DFT results

crystal & system & theory & ΔE_mix vs. isostructural 2D SnGeSe2 and 2D SnGeTe2 [meV/atom] \\
\hline
Sn2Ge2TeSe3 & freestanding sheet & r²SCAN+rVV10 & 29.45 \\